Task: estimate the DFT-PBEsol result for TiPtSi [F-43m] (+3% biaxial (110) strain at constant perpendicular cell length).
Answer: E_strain 34.70 meV/atom and average in-plane stress (tensile positive) 10.77 GPa

Q: What does r2SCAN+D3(BJ) give for Sn3S2Se4 [P3m1] (under uniaxial strain of +0.5% in the [0001] direction)?
A: The E_strain is 0.049 meV/atom and the longitudinal stress in uniaxial tension (+) or compression (−) is 0.131 GPa.

Q: What does DFT (LDA) give for ordered Ba0.25Sr0.5Ca0.25O [Cmmm] (biaxial ε∥ = -2.4%, (001) plane)?
A: The E_strain is 12.40 meV/atom and the average in-plane stress (tensile positive) is -5.158 GPa.

Task: estimate the r2SCAN+SOC result for In2Al2NP3 [Pmm2] (under uniaxial strain of +1.5% in the [010] direction).
Answer: E_strain 1.880 meV/atom and longitudinal stress in uniaxial tension (+) or compression (−) 1.995 GPa

Q: What does r2SCAN+D3(BJ) give for W2MoS6 [Cm] (+2.4% biaxial (001) strain at constant perpendicular cell length)?
A: The E_strain is 9.712 meV/atom and the average in-plane stress (tensile positive) is 3.384 GPa.

Task: estimate the WC result for B3 MgSe (biaxial ε∥ = +2.4%, (001) plane).
Answer: E_strain 3.902 meV/atom and average in-plane stress (tensile positive) 0.943 GPa

Task: estimate the DFT-r2SCAN result for sinoite (Si2N2O) (uniaxial [001] strain of -1.5%, laterally clamped).
Answer: E_strain 3.107 meV/atom and longitudinal stress in uniaxial tension (+) or compression (−) -5.153 GPa

Q: What does DFT-r2SCAN give for half-Heusler TiPtGe (+3% biaxial (110) strain at constant perpendicular cell length)?
A: The E_strain is 34.38 meV/atom and the average in-plane stress (tensile positive) is 9.953 GPa.

Q: What does r2SCAN+rVV10+SOC give for ordered ZnS0.25Se0.5Te0.25 [I-42m] (under uniaxial strain of -2% in the [001] direction)?
A: The E_strain is 1.388 meV/atom and the longitudinal stress in uniaxial tension (+) or compression (−) is -0.945 GPa.

Task: estimate the MACE-MPA-0 (machine-learned potential) result for RuGa2 [Fddd] (biaxial ε∥ = +1.5%, (001) plane).
Answer: E_strain 4.763 meV/atom and average in-plane stress (tensile positive) 3.433 GPa

Task: estimate the SevenNet-0 (machine-learned potential) result for LiBiS2 [R-3m] (biaxial ε∥ = -1.5%, (0001) plane).
Answer: E_strain 2.690 meV/atom and average in-plane stress (tensile positive) -1.334 GPa

Q: What does r2SCAN+rVV10 give for CdI2-type SiS2 (uniaxial [11-20] strain of +2.25%, laterally clamped)?
A: The E_strain is 5.684 meV/atom and the longitudinal stress in uniaxial tension (+) or compression (−) is 4.374 GPa.

Task: estimate the PET-OMAD-S (machine-learned potential) result for infinite-layer SrCuO2 (under uniaxial strain of +0.75% in the [100] direction).
Answer: E_strain 0.423 meV/atom and longitudinal stress in uniaxial tension (+) or compression (−) 1.380 GPa

Task: estimate the PET-MAD-S 1.6 (machine-learned potential) result for YLuV2Se8 [I-4] (biaxial ε∥ = -0.75%, (001) plane).
Answer: E_strain 0.829 meV/atom and average in-plane stress (tensile positive) -0.716 GPa

Task: estimate the DFT (LDA) result for In5GaP4Sb2 [C222] (+0.5% uniaxial strain along [010]).
Answer: E_strain 0.116 meV/atom and longitudinal stress in uniaxial tension (+) or compression (−) 0.259 GPa

Task: estimate the SevenNet-0+D3(BJ) (machine-learned potential) result for MgGeO3 [P21/m] (+3.6% biaxial (001) strain at constant perpendicular cell length).
Answer: E_strain 24.19 meV/atom and average in-plane stress (tensile positive) 8.325 GPa

Q: What does MACE-MPA-0 (machine-learned potential) give for Sc2HfInC [P4/mmm] (+1.5% uniaxial strain along [110], other dimensions held)?
A: The E_strain is 2.727 meV/atom and the longitudinal stress in uniaxial tension (+) or compression (−) is 3.072 GPa.

Task: estimate the SG4 result for MgBe2SeS2 [Cc] (under uniaxial strain of -1.2% in the [001] direction).
Answer: E_strain 0.752 meV/atom and longitudinal stress in uniaxial tension (+) or compression (−) -1.117 GPa

Q: What does AM05 give for cubic MgO2 (uniaxial [001] strain of +3%, laterally clamped)?
A: The E_strain is 5.631 meV/atom and the longitudinal stress in uniaxial tension (+) or compression (−) is 6.654 GPa.

Task: estimate the DFT (LDA) result for In2GaN3 [P-3m1] (uniaxial [0001] strain of +1.5%, laterally clamped).
Answer: E_strain 2.820 meV/atom and longitudinal stress in uniaxial tension (+) or compression (−) 6.077 GPa

Task: estimate the rev-vdW-DF2 result for AlBN2 [Cm] (-0.5% biaxial strain in the (100) plane).
Answer: E_strain 0.806 meV/atom and average in-plane stress (tensile positive) -2.726 GPa

Task: estimate the r2SCAN+D3(BJ) result for LaZnPO [R-3m] (under uniaxial strain of -1.5% in the [11-20] direction).
Answer: E_strain 1.972 meV/atom and longitudinal stress in uniaxial tension (+) or compression (−) -2.318 GPa

Task: estimate the PET-OMat-S+D3(BJ) (machine-learned potential) result for SbNTe [P21/c] (+3% biaxial strain in the (001) plane, other dimensions held) (remark: doubtful: it relaxed to a cell whose proportions differ from the given one's by over 8%).
Answer: E_strain 2.485 meV/atom and average in-plane stress (tensile positive) 0.352 GPa

Task: estimate the DFT (LDA) result for Bi2ScAlO6 [R3] (biaxial ε∥ = -0.75%, (0001) plane).
Answer: E_strain 1.683 meV/atom and average in-plane stress (tensile positive) -2.727 GPa

Task: estimate the DFT-PBEsol result for CaSnTe2 [P4/mmm] (biaxial ε∥ = -4.5%, (001) plane).
Answer: E_strain 57.67 meV/atom and average in-plane stress (tensile positive) -7.327 GPa

Q: What does PET-MAD-S 1.6+D3(BJ) (machine-learned potential) give for ordered Mg0.5Cd0.5S0.25Se0.75 [P3m1] (biaxial ε∥ = +2%, (11-20) plane)?
A: The E_strain is 5.108 meV/atom and the average in-plane stress (tensile positive) is 1.538 GPa.

Task: estimate the DFT-r2SCAN result for γ-TeO2 [P212121] (+3% shear strain between [010] and [001]).
Answer: E_strain 2.071 meV/atom and τ_shear 1.390 GPa

Task: estimate the DFT (LDA) result for ordered Mg0.5Zn0.5O [C2/m] (under uniaxial strain of -2% in the [010] direction).
Answer: E_strain 3.423 meV/atom and longitudinal stress in uniaxial tension (+) or compression (−) -6.033 GPa

Q: What does DFT-PBEsol give for LaNiBi [F-43m] ([001], [110] shear strain component = +3.6%)?
A: The E_strain is 2.777 meV/atom and the τ_shear is 1.013 GPa.

Task: estimate the PET-OMat-S (machine-learned potential) result for PuCl3 [P63/m] (+4.5% biaxial (0001) strain at constant perpendicular cell length).
Answer: E_strain 17.60 meV/atom and average in-plane stress (tensile positive) 2.056 GPa

Task: estimate the r2SCAN-L result for ZrCoAs [F-43m] (-2.4% biaxial strain in the (001) plane).
Answer: E_strain 20.05 meV/atom and average in-plane stress (tensile positive) -8.090 GPa

Task: estimate the r2SCAN+rVV10 result for PbO [I4/m] ([100], [001] shear strain component = +3.6%).
Answer: E_strain 0.108 meV/atom and τ_shear 0.043 GPa